DFT results

According to DFT (PBEsol), the Cu-In compound CuIn$_5$ in I4/mcm (remark: without LO-TO splitting) has a highest phonon wavenumber at q = 0 (without LO–TO splitting) of 139 cm-1. At the MACE-MPA-0 (machine-learned potential) level, indium gallium telluride (In$_2$GaTe$_3$) in C2/m (remark: without LO-TO splitting) shows a highest phonon wavenumber at q = 0 (without LO–TO splitting) of 112 cm-1. At the DFT (PBEsol) level, CoAgAl2 in I-4m2 (remark: without LO-TO splitting) shows a highest phonon wavenumber at q = 0 (without LO–TO splitting) of 351 cm-1. At the SevenNet-0 (machine-learned potential) level, strontium yttrium sulfide (Sr$_2$YS$_3$) in P$\bar{3}$m1 (remark: without LO-TO splitting) shows a highest phonon wavenumber at q = 0 (without LO–TO splitting) of 246 cm-1. At the PET-OMat-S (machine-learned potential) level, Y4PdZn2Al in R-3m (remark: without LO-TO splitting) shows a highest phonon wavenumber at q = 0 (without LO–TO splitting) of 240 cm-1. At the MACE-MPA-0 (machine-learned potential) level, RuSbAs in P2$_1$/c (remark: without LO-TO splitting) shows a highest phonon wavenumber at q = 0 (without LO–TO splitting) of 230 cm-1. According to PET-OMat-S (machine-learned potential), the Fe-Ir-Zn compound Fe$_2$Ir$_3$Zn in P4/mmm (remark: without LO-TO splitting) has a highest phonon wavenumber at q = 0 (without LO–TO splitting) of 301 cm-1. At the PET-OMat-S (machine-learned potential) level, Ag2PbMnCl6 in R-3 (remark: without LO-TO splitting) shows a highest phonon wavenumber at q = 0 (without LO–TO splitting) of 230 cm-1. At the PET-MAD-S 1.6 (machine-learned potential) level, Sc4AgZn2Al in R-3m (remark: without LO-TO splitting) shows a highest phonon wavenumber at q = 0 (without LO–TO splitting) of 285 cm-1. According to DFT (PBEsol), the V-Ni-Ga compound VNiGa in P6$_3$/mmc (remark: without LO-TO splitting) has a highest phonon wavenumber at q = 0 (without LO–TO splitting) of 287 cm-1. At the SevenNet-l3i5 (machine-learned potential) level, Ba$_2$MgSeO$_6$ in Fm$\bar{3}$m (remark: without LO-TO splitting) shows a highest phonon wavenumber at q = 0 (without LO–TO splitting) of 623 cm-1. According to MACE-MPA-0 (machine-learned potential), the Co-Ni compound Co$_3$Ni in Pmmn (remark: without LO-TO splitting) has a highest phonon wavenumber at q = 0 (without LO–TO splitting) of 261 cm-1. At the vdW-DF-cx level, the Li-Ba-Bi compound LiBaBi in P6$_3$/mmc (remark: without LO-TO splitting) shows a highest phonon wavenumber at q = 0 (without LO–TO splitting) of 344 cm-1. At the DFT (r2SCAN) level, the Au-Ga compound Au$_2$Ga$_5$ in C2/c (remark: without LO-TO splitting) shows a highest phonon wavenumber at q = 0 (without LO–TO splitting) of 249 cm-1. At the SevenNet-0+D3(BJ) (machine-learned potential) level, Tl$_2$O$_2$ClBr in Pmm2 (remark: without LO-TO splitting) shows a highest phonon wavenumber at q = 0 (without LO–TO splitting) of 463 cm-1. At the DFT (r2SCAN) level, ZrSbSe in Immm (remark: without LO-TO splitting) shows a highest phonon wavenumber at q = 0 (without LO–TO splitting) of 243 cm-1. At the EAM (force field) level, the Ni-Cu-Al compound Ni$_3$CuAl$_2$ in Cmmm (remark: doubtful: it relaxed to a cell whose proportions differ from the given one's by over 8%; without LO-TO splitting) shows a highest phonon wavenumber at q = 0 (without LO–TO splitting) of 302 cm-1. At the DFT (PBEsol) level, the Ta-Pt-Pd compound TaPt$_2$Pd in Pmmn (remark: without LO-TO splitting) shows a highest phonon wavenumber at q = 0 (without LO–TO splitting) of 197 cm-1. At the MACE-MPA-0 (machine-learned potential) level, the Ir-Rh-In compound IrRh$_2$In$_4$ in R$\bar{3}$m (remark: without LO-TO splitting) shows a highest phonon wavenumber at q = 0 (without LO–TO splitting) of 178 cm-1. At the DFT (PBEsol) level, MgZnIn in P-6m2 (remark: without LO-TO splitting) shows a highest phonon wavenumber at q = 0 (without LO–TO splitting) of 182 cm-1. According to DFT (PBEsol), the Zr-Pt-Ga-Bi compound Zr$_2$Pt$_2$GaBi in I$\bar{4}$2d (remark: without LO-TO splitting) has a highest phonon wavenumber at q = 0 (without LO–TO splitting) of 228 cm-1. At the DFT (PBEsol) level, BPSe$_4$ in I$\bar{4}$ (remark: without LO-TO splitting) shows a highest phonon wavenumber at q = 0 (without LO–TO splitting) of 606 cm-1. According to DFT (PBEsol), CuIn$_2$Se$_3$Cl in Cm (remark: without LO-TO splitting) has a highest phonon wavenumber at q = 0 (without LO–TO splitting) of 279 cm-1. At the SevenNet-0 (machine-learned potential) level, lanthanum nickel sulfide (La$_2$NiS) in Cmcm (remark: without LO-TO splitting) shows a highest phonon wavenumber at q = 0 (without LO–TO splitting) of 237 cm-1.